Computed values

compound  symmetry  system  theory  remark  result
O vacancy with added 2 H near the interface of amorphous SiO2 on amorphous InGaZnO4 (model 2)  -  d_int = 5.7 Å (in a-SiO2, from interface #2)  HISS  one site in one model; includes a wider rearrangement of the stack; not checked against measurements  total detachment energy of 2 H to free atoms at unchanged charge state +2 2.73 eV; total detachment energy of 2 H to free atoms, Fermi level at the conduction band edge of amorphous InGaZnO4 6.00 eV
hafnon (HfSiO4)  -  gold interstitial (Au_i), at the global minimum of its migration energy profile  r²SCAN  a rival form or path lies close; not checked against measurements  relaxation volume ΔV_rel of the -1 charge state, Fermi energy at the valence band edge 15.1 Å³; relaxation volume (charge state -1, electron reservoir at the CBM) 11.1 Å³
rock-salt MgO  -  oxygen self-interstitial (O_i), μ_tot(q = +1) = 1 μB, μ_tot(q = 0) = 0 μB  DD-r2SCAN  from an extrapolated curve; such barriers missed their lab check, and real ones can be far lower  classical h⁺ capture barrier (CCD curve crossing, q_initial = 0) 0.00 eV
*CH2CN → *CHCN + *H on the Co/Si-terminated CoSi2(110) facet  -  -  RPBE//rev-vdW-DF2  -  energy barrier for the surface reaction from the adsorbed initial state 0.81 eV
amorphous phase of In-Ga-Zn-O with 2:1:3 cation stoichiometry  -  In atom (bonded to 6 O at 2.06 to 2.63 Å), quenched, defect-free, sample ID 3  r²SCAN  such values missed their lab check, which had only other elements; a learned potential made the glass; the sign means little, as η is near 1  nuclear quadrupole interaction constant C_Q(¹¹⁵In) 323 MHz; asymmetry parameter of the nuclear quadrupole interaction 0.95
TiN  Fm-3m  ordered V-for-Ti substitution (1 per 8 Ti sites), neutral Ti7VN8 cell of symmetry Fm-3m, in tension along [100], other stresses relaxed  r²SCAN  -  transverse strain ε_[010] under an applied tensile strain of 15% -2.1 %; transverse strain ε_[010] under an applied tensile strain of 17.5% -2.4 %; transverse strain ε_[010] under an applied tensile strain of 20% -2.7 %
NbN  P-6m2  nickel-on-nitrogen substitution (Ni_N), chemical potentials bounded by the elemental phases or spontaneous vacancy formation, competing compounds not considered  r²SCAN  not checked against measurements  defect formation energy of dissolved Ni, Nb-rich chemical potentials, bulk Ni reference 4.88 eV; defect formation energy of dissolved Ni, N-rich chemical potentials, bulk Ni reference 7.53 eV
Cu  Fm-3m  decohesion at a (100) layer of interstitial fluorine atoms, 1 F per 4 primitive in-plane unit cells (planar density 3.92 × 10¹⁴ cm⁻²), electrically neutral cell, fracture plane between layers initially 1.79 Å apart  r2SCAN+rVV10 on r2SCAN geometries  not checked against measurements  segregation energy per F atom from the bulk to the relaxed fracture surface (negative for an embrittler) -3.53 eV; relative change in relaxed cleavage energy compared with the pristine crystal -54.4 %; relaxed W_sep (total for the two surfaces) 1.856 J m⁻²
hydroxylated monoclinic HfO2(001), with 7.6 bridging OH per nm²  -  surface Hf atom (bonded to 6 O, and to F of the adsorbate; 1.2 Å below the adsorbate-free surface's top heavy atom) beside intact adsorbed BF3, coverage 0.95 per nm²  r2SCAN ΔSCF on r2SCAN+rVV10 geometries  its lab check passed, but had no case like this; less sure for a transition metal in a compound  Hf 4f7/2 CLS relative to the substrate component 0.46 eV; initial-state term of ΔEB(Hf 4f7/2) relative to the substrate line 0.21 eV; screening component of the substrate-referenced hafnium 4f7/2 binding-energy shift 0.25 eV
alpha-Al2O3  R-3c  carbon-on-aluminum substitution neighboring a calcium-on-aluminum substitution (C_Al–Ca_Al), q = -1, S = 1/2, approximately C1 symmetry  PBEsol on HSE06 geometries  -  spin population summed over all Al atoms 0.04 electrons; spin population summed over all C atoms 0.65 electrons; spin population summed over all Ca atoms 0.00 electrons; spin population summed over all O atoms 0.30 electrons
O2(ads) → 2 O(ads) on the Rh(211) surface with a preadsorbed MeCp coverage of 1.7 nm⁻²  -  slab area 1.78 × 10⁻¹⁴ cm² per cell  rev-vdW-DF2  this method missed its lab check on clean surfaces' barriers; the layer has a lower arrangement that the search missed; counts from the reactant's rearranged layer; the top may be too high, as its layer is in a higher form than the reactant's; any barrier to entering the layer is left out  apparent activation energy relative to the gas-phase reactant -2.19 eV
Al7BN8  Cm  interstitial Ar, an ordered alloy  r²SCAN  this charge state isn't settled  nearest-neighbor Ar-Al distance (charge state +4) 2.37 Å
Ga-Zn-O in the amorphous phase (Ga:Zn at. ratio 1:2)  -  O atom (bonded to 1 Ga and 2 Zn; 3.66 Å from the defect) at an O vacancy (charge 0; the missing O was bonded to 2 Ga and 1 Zn; nearest metals Zn at 1.5 Å, Ga at 1.9 Å, Ga at 2.4 Å, Zn at 3.2 Å and Zn at 3.4 Å)  r²SCAN  such values missed their lab check; a learned potential made the glass  C_Q(¹⁷O) 5.34 MHz; asymmetry parameter of the nuclear quadrupole interaction 0.54
reaction Ni(iPr-dad)2* → Ni(iPr-dad)* + iPr-dad* on Ni/Si-terminated NiSi(111) precovered with 3.9 I per nm²  -  1.54 nm² cell, iPr-dad: 1,4-diisopropyl-1,4-diazabutadiene  harmonic transition-state theory on RPBE//rev-vdW-DF2  a lower path may have been missed; any barrier to entering the layer is left out; may be too fast, as any rise to the separated fragments isn't counted  log10 of the reactive sticking probability at 300 °C, assuming no blocking by the layer -22.6
InP  F-43m  ordered Mg-for-In substitution (1 per 8 In sites), neutral In7MgP8 supercell, space group F-43m, uniaxial tension along [111], all other stress components relaxed  r²SCAN  -  transverse strain ε_[1-10] under an applied tensile strain of 15% -2.8 %; transverse strain ε_[1-10] under an applied tensile strain of 16.6% -2.8 %; transverse strain ε_[1-10] under an applied tensile strain of 17.5% -2.8 %; transverse strain ε_[1-10] under an applied tensile strain of 18.1% -2.8 %; transverse strain ε_[1-10] under an applied tensile strain of 18.8% -2.7 %; transverse strain ε_[1-10] under an applied tensile strain of 20% -2.3 %
monoclinic ZrO2  -  hafnium-on-zirconium substitution neighboring a silicon-on-zirconium substitution (Hf_Zr–Si_Zr), charge -1, spin 1/2, about C1 symmetry, nucleus: Zr with 7 O at 2.03 to 2.31 Å, 2.93 Å from the atom with the most spin  PBEsol on HSE06 geometries  the isotropic part is numerically unsure by about 3 MHz; the isotropic part lacks core polarization  isotropic component of the ⁹¹Zr hyperfine tensor -6.60 MHz